DFT results

- SiSn (P63/mmc): GFN1-xTB (tight binding) relative energy vs. the P-3m1 polymorph -123.4 meV per atom